1. Ta at the Σ3 symmetric tilt boundary with (111) boundary plane and [1-10] tilt axis in fcc Ir, Ir-site substitution in the boundary plane, coverage one solute per 0.77 nm²: DFT (r2SCAN) (remark: this method missed its lab check) segregation energy relative to a substitutional site in bulk Ir (negative = favorable segregation) -0.05 eV
2. Sn at the coincidence interface of Ir(111) with Si-terminated 3C-SiC(111), substituting on the most open Ir site, one solute atom per 0.77 nm², matched at 4:3 surface cells, rotated by 30°, SiC strained by 1.9% and 1.9%: DFT (r2SCAN) (remark: not checked against measurements; an idealized interface, with no sites tried inside the SiC) segregation energy relative to a substitutional site in bulk Ir (negative = favorable segregation) -0.72 eV